With r²SCAN, we obtain for Ra2CaUO6 (C2/m) a closest U–O contact distance of 2.09 Å, a closest Ca–O contact distance of 2.33 Å and a closest Ra–O contact distance of 2.85 Å. Calculations on C16H17IO3 (P-1, No. 2) with r²SCAN+rVV10 yield a closest C–H contact distance of 1.08 Å, a closest C–O contact distance of 1.21 Å, a d_NN(C–C) of 1.33 Å and a closest C–I contact distance of 2.08 Å. Calculations on yttrium molybdenum fluoride (YMo2F11) (Ibam, No. 72) with r²SCAN+U yield a closest Mo–F contact distance of 1.99 Å and a closest Y–F contact distance of 2.26 Å. With r²SCAN+rVV10, we obtain for KCrO3(IO3) (P21/c) a closest Cr–O contact distance of 1.59 Å, a closest I–O contact distance of 1.78 Å and a closest K–O contact distance of 2.69 Å. Calculations on thallium copper protactinium selenide (Tl2CuPaSe4) (P2/m, No. 10) with r²SCAN+rVV10 yield a closest Cu–Se contact distance of 2.54 Å, a closest Pa–Se contact distance of 2.68 Å and a closest Tl–Se contact distance of 3.21 Å. Calculations on yttrium zinc antimonide (Y4ZnSb) (F-43m, No. 216) with r²SCAN yield a closest Y–Zn contact distance of 3.03 Å and a closest Y–Sb contact distance of 3.04 Å. With r²SCAN, we obtain for Li4SnS4 (Pnma) a closest Sn–S contact distance of 2.39 Å and a closest Li–S contact distance of 2.41 Å. With r²SCAN, we obtain for intermetallic Co2Ni3Ir (C2/m, No. 12) a d_NN(Co–Co) of 2.42 Å, a d_NN(Ni–Ni) of 2.43 Å, a closest Co–Ni contact distance of 2.44 Å and a closest Co–Ir contact distance of 2.54 Å. With r²SCAN, we obtain for intermetallic Ca5Zn2Bi (I4/mcm, No. 140) a d_NN(Zn–Zn) of 2.56 Å, a closest Ca–Zn contact distance of 3.15 Å and a closest Ca–Bi contact distance of 3.39 Å. Calculations on VAsP (C2/m, No. 12) with r²SCAN yield a d_NN(P–P) of 2.28 Å, a closest V–P contact distance of 2.43 Å and a closest V–As contact distance of 2.55 Å. Calculations on CuIrRhMg3Y3 (P-6, No. 174) with r²SCAN yield a closest Mg–Cu contact distance of 2.68 Å, a closest Mg–Ir contact distance of 2.83 Å, a closest Mg–Rh contact distance of 2.83 Å and a closest Y–Ir contact distance of 2.96 Å. With r²SCAN, we obtain for intermetallic Ti2Ru (Cmcm, No. 63) a closest Ti–Ru contact distance of 2.58 Å.